Experiment gives Ga0.75Al0.25N (alloy, amorphous) an optical gap of 4.1 eV (film, from transmission cutoff near 300 nm, UV-visible transmission).
Q: What does HSE06@PBE give for ordered Ga$_{0.75}$Al$_{0.25}$N in Pmc2$_1$?
A: The calculated band gap is 3.49 eV.

Task: estimate the DFT-LDA result for GeCr2SiSe6 in R3.
Answer: calculated band gap 0.52 eV